Simulation summary

Compound; Space group; Case; Method; Remark; Result
P3221 SiO2(10-10) with a R-3m Sr3V2O8(0001) overlayer; -; -; r2SCAN+rVV10; -; shortest interatomic distance across the interface 1.68 Å
vertical PbI2/PtSe2 heterostructure of monolayers; -; -; HSE06 with r2SCAN's spin-orbit shift; -; "calculated bandgap of PtSe2 1.74 eV; calculated bandgap of PbI2 2.54 eV"
vertical WSSe/phosphorene heterostructure of monolayers; -; -; HSE06 with r2SCAN's spin-orbit shift; -; "calculated bandgap of phosphorene 1.55 eV; calculated bandgap of WSSe 1.90 eV"
Cmmm Ta5B6(010) with a Fm-3m Al(100) overlayer; -; -; r2SCAN+rVV10; -; shortest interatomic distance across the interface 2.08 Å
Pm-3n Nb3Sn(100) with a Fm-3m YSe(100) overlayer; -; -; r2SCAN+rVV10; -; "ideal work of separation (W_sep) 1.84 J/m2; shortest interatomic distance across the interface 2.54 Å; contact potential difference -1.09 eV"
monolayer MoS2 on PtTe; -; -; r2SCAN+rVV10 with HSE06 band edges; this method failed a lab check: a barrier's change between two contacts, against spectra; "n-SBH 0.744 eV; p-SBH 1.33 eV"
C2/c Ta6S(10-1) on Fd-3m Si(110); -; -; r2SCAN+rVV10; this method failed a lab check: work of separation; ideal work of separation (W_sep) 3.27 J/m2
Pt(111) on Li3PO4(110) (lithiophosphate structure); -; -; r2SCAN+rVV10; this method failed a lab check: a work of adhesion's change between two substrates; "separation work 0.660 J/m2; metal–substrate work of adhesion W_a (not exceeding 2σ_metal) 0.662 J/m2; Young's contact angle 133 degrees"
Nb–amorphous HfSiO4 interface; -; -; r2SCAN with HSE06 band edges; "a learned potential made the glass; doubtful"; p-SBH 4.77 eV
Y2Zn5Si; Cmcm; (130) surface; r²SCAN; -; work function 3.72 eV
1L-PbI2 in contact with PdTe2; -; -; r2SCAN+rVV10; -; "ideal work of separation (unrelaxed) 0.195 J/m2; interlayer distance 3.66 Å; work function Φ of the contact 4.80 eV; vacuum level shift on adding the 2D layer -0.138 eV"
Ag on top of CdSe(10-10); -; -; r²SCAN; -; γ_int 0.387 J/m2
Fdd2 Sr3As4(110) with an I-42d CdGeAs2(100) overlayer; -; -; r2SCAN+rVV10; -; "ideal work of separation (W_sep) 0.988 J/m2; shortest interatomic distance across the interface 2.48 Å; interface dipole barrier 1.15 eV"
Fd-3m Si(111) with a R-3m RbErO2(10-14) overlayer; -; -; r2SCAN+rVV10; -; shortest interatomic distance across the interface 1.73 Å
Cu3ScO6; Cmmm, orthorhombic; -; r²SCAN; -; ΔE_f -1.38 eV atom⁻¹
C2/c BiVO4(010) with an I4/mcm Ba3SiO5(001) overlayer; -; -; r2SCAN+rVV10; -; "ideal work of separation (W_sep) 1.24 J/m2; shortest interatomic distance across the interface 2.05 Å; interface dipole barrier -3.89 eV"
Al3Ni–amorphous Al2O3 interface; -; -; r²SCAN; "a learned potential made the glass; this method failed a lab check: effective work function on HfO₂"; metal gate effective work function 3.67 eV
R-3m BaGeF6(11-20) on P42/mnm MgF2(100); -; -; r2SCAN+rVV10 with HSE06 band edges; -; "valence band offset (BaGeF6 relative to MgF2) 0.261 eV; conduction band offset (BaGeF6 relative to MgF2) -0.815 eV"
I4/mmm KAgO(110) with a Pmc21 AlInN2(110) [wurtzite (10-10)] overlayer; -; -; r2SCAN+rVV10; -; "ideal work of separation (W_sep) 0.982 J/m2; shortest interatomic distance across the interface 1.87 Å; interface dipole barrier 3.58 eV"
Pm-3m LaPb3(111) on Pm-3m PrB6(111); -; -; r2SCAN+rVV10; -; "ideal work of separation (W_sep) 1.01 J/m2; shortest interatomic distance across the interface 2.63 Å; contact potential difference -0.359 eV"
Rh2Ge on Ge(111); -; -; r²SCAN; -; γ_int 0.517 J/m2
P4/mmm MnPt(001) with an I4/mmm In(101) overlayer; -; -; r2SCAN+rVV10; -; "ideal work of separation (W_sep) 3.05 J/m2; shortest interatomic distance across the interface 2.71 Å; contact potential difference -1.13 eV"
P4/mmm CoPt(001) on I-42m Cu2CdGeTe4(001); -; -; r2SCAN+rVV10 with HSE06 band edges; this method failed a lab check: a barrier's change between two metals on one substrate; "n-SBH -0.0355 eV; p-SBH 0.561 eV"
P63mc CdSe(10-10) with a Pm-3m LaSn3(100) overlayer; -; -; r2SCAN+rVV10; -; "shortest interatomic distance across the interface 2.92 Å; interface dipole barrier -1.34 eV"
F-43m InP(110) with an I-42d ZnCN2(110) overlayer; -; -; r2SCAN+rVV10; -; "ideal work of separation (W_sep) 0.735 J/m2; shortest interatomic distance across the interface 2.28 Å; interface dipole barrier 0.737 eV"
1L-WSi2N4 in contact with TaS2; -; -; r2SCAN+rVV10 with HSE06 band edges; this method failed a lab check: a barrier's change between two contacts, against spectra; "n-SBH 2.37 eV; p-SBH 0.324 eV"
AgTi–amorphous Al2O3 interface; -; -; r²SCAN; a learned potential made the glass; "Φ_m of the separated electrode 3.79 eV; work of separation W_sep without relaxation 1.31 J/m2"
F-43m BAs(110) on Pnma GdScO3(001); -; -; r2SCAN+rVV10 with HSE06 band edges; 4f levels left out; "valence band offset (BAs relative to GdScO3) 4.58 eV; conduction band offset (BAs relative to GdScO3) 0.0502 eV"
Sb3Pd on amorphous HfO2; -; -; r²SCAN; a learned potential made the glass; "Φ_m of the separated electrode 4.40 eV; work of separation W_sep without relaxation 0.250 J/m2"
Fd-3m Lu2Sn2O7(110) with a Fm-3m PbS(110) overlayer; -; -; r2SCAN+rVV10; -; "ideal work of separation (W_sep) 0.601 J/m2; shortest interatomic distance across the interface 2.26 Å; interface dipole barrier 0.825 eV"
I41/amd YVO4(110) contacted by Fm-3m HfN(100); -; -; r2SCAN+rVV10 with HSE06 band edges; this method failed a lab check: a barrier's change between two metals on one substrate; "n-SBH 0.346 eV; p-SBH 4.11 eV"
GaS on PtTeS; -; -; r2SCAN+rVV10 with HSE06 band edges; this method failed a lab check: barrier for holes; valence band offset (PtTeS relative to GaS) 0.400 eV